Computed values

Within PET-OMAD-S (machine-learned potential), Sc6AlGaN8 (C2) is found to have a frequency of the lowest Γ-point optical mode (negative values denote imaginary frequencies) of 135.5 cm⁻¹.
Cd2Zn5S4Se3 (R3m) was studied in PET-MAD-S 1.6 (machine-learned potential) (remark: without LO-TO splitting), where its highest-frequency Γ mode without LO–TO splitting equals 341 cm⁻¹.
CCl4 (Cmc21) was studied in PBE0, where its calculated VBM–CBM gap equals 7.0 eV.
Within DFT-PBEsol, Mg2SbAs3 (Cmc2_1) is found to have a volume per atom of 28 Å3/atom.
Within PBEsol+SOC, La2MnAlO6 (R-3) is found to have a density of electronic states g(E) within roughly 0.2 eV on either side of the Fermi level of 0.305 states/eV per atom, a maximum spin magnetic moment on a single atom of 3.534 μ_B and a largest absolute orbital contribution to an atom's magnetic moment of 0.014 μ_B.
Mg2ZrTiO6 (R3) (+2.4% biaxial strain in the (11-20) plane) was studied in DFT-PBEsol (remark: doubtful), where its effective mass of electrons equals 3.48 m_e.
Within DFT (LDA), Sr2IrPt3In4 (P-4m2) is found to have a density of electronic states g(E) within roughly 0.2 eV on either side of the Fermi level of 0.463 states/eV per atom.
Pb4HgS5 (R-3m) was studied in vdW-DF, where its hole conductivity effective mass (directional harmonic mean) equals 0.380 m_e.
Within DFT-PBEsol, C15 NbCo2 (Fd-3m) (-3% uniaxial strain along [001]) is found to have a strain energy per atom of 10.32 meV per atom and a longitudinal stress in uniaxial tension (+) or compression (−) of -8.984 GPa.
Within rVV10, C2H6Zn (P21/c) (at 2 GPa) (remark: doubtful) is found to have a hole conductivity effective mass (directional harmonic mean) of 1.686 m_e.
Within TM, TaPt3 (Pm-3m) (+1% biaxial strain in the (110) plane) is found to have a density of electronic states g(E) within roughly 0.2 eV on either side of the Fermi level of 1.259 states/eV per atom, an avg. Fermi velocity v_F of 2.509 10⁵ m/s, a strain energy per atom of 3.589 meV per atom and a direction-averaged in-plane stress σ_ip (positive for tension) of 3.850 GPa.
Within MACE-MPA-0 (machine-learned potential), NiPt (P2/m) (+2% uniaxial strain along [001]) is found to have a strain energy per atom of 3.346 meV per atom and a longitudinal stress in uniaxial tension (+) or compression (−) of 3.919 GPa.